Simulation summary

| compound | symmetry | functional | energy of formation [eV per atom] |
|---|---|---|---|
| Ag₂HgSiTeS₃ | Cm | r2SCAN+rVV10 | -0.32 |